Compound, Symmetry, Method, V/N [Å³/atom]
Bi2RuO5, "P-1, No. 2", r2SCAN+rVV10, 14
KAgI2, "P-421m, No. 113", r2SCAN+rVV10, 39
Rh4SbTe3, "Cmcm, No. 63", DFT (r2SCAN), 20
BaHgGe2O6, "C2/c, No. 15", DFT (r2SCAN), 16
Ca4Ni10H13, P4/nmm, DFT (r2SCAN), 9
Ir3Pt2P2, "P63/mmc, No. 194", r2SCAN+rVV10, 15
In2Ge3Sb2, "Imm2, No. 44", r2SCAN+rVV10, 29
Ti8C5, "R-3m, No. 166", DFT (r2SCAN), 12
ZnGaAlO4, "P4122, No. 91", DFT (r2SCAN), 10
Nd2PdPb, P21/m, DFT (r2SCAN), 28
TiNbSn2, "R-3m, No. 166", DFT (r2SCAN), 20
ZrSnS4, "Imma, No. 74", r2SCAN+rVV10, 23